When In3Al3SbP3As2 (Cm) is calculated with PBE, the mean electron effective mass is 0.08 m_e.

We ran r2SCAN+rVV10 on orthorhombic Ge3N2O3 (Cmcm) and found that its mean electron effective mass is 0.24 m_e.

We ran LDA on rhombohedral Pb3Si2GeCl18 (R32) and found that its mean electron effective mass is 4.03 m_e.

When orthorhombic AlIn2ScN4 (Pmmm) is calculated with r2SCAN, the mean electron effective mass is 0.16 m_e.

When hexagonal gallium monosulfide is calculated with r2SCAN+D3(BJ), the mean electron effective mass is 0.56 m_e.

When monoclinic SnGe3O8 (C2/m) is calculated with PBEsol, the mean electron effective mass is 0.21 m_e.

We ran PBE on monoclinic Al4N3F3 (C2) and found that its mean electron effective mass is 0.34 m_e.

We ran PBEsol on monoclinic Al2Sc3N5 (C2/m) (remark: doubtful) and found that its mean electron effective mass is 0.31 m_e.

When a two-dimensional crystal of orthorhombic diantimony triselenide (Pnma) (1 layer thick) is calculated with PBE+D3(BJ), the mean electron effective mass is 0.14 m_e.

We ran LDA on a two-dimensional crystal of monoclinic Sn4HfS10 (C2/m) (1 layer thick) (remark: doubtful: the k-mesh, or the interpolation on it, may be too coarse) and found that its mean electron effective mass is 0.74 m_e.

We ran LAK on hexagonal Mg2CaS3O12 (P63/m) and found that its mean electron effective mass is 0.66 m_e.

We ran rev-vdW-DF2 on a two-dimensional crystal of monoclinic Sn2Ge6S3Se5 (Pm) (thickness of 2 layers) (remark: doubtful) and found that its mean electron effective mass is 0.79 m_e.

We ran PBE+D3(BJ) on a two-dimensional crystal of rhombohedral BiSbTe3 (R3m) (thickness of 2 layers) and found that its mean electron effective mass is 0.09 m_e.

When monoclinic SnGeS2Se2 (Pm) is calculated with PBE+D3(BJ) (remark: doubtful: the gap is so narrow that the bands may be inverted), the mean electron effective mass is 0.41 m_e.

When tetragonal Re2AuAgO8 (I-4) is calculated with PBEsol, the mean electron effective mass is 0.78 m_e.

We ran PBEsol on Sc3AlInN5 (Imm2) (remark: doubtful) and found that its mean electron effective mass is 0.39 m_e.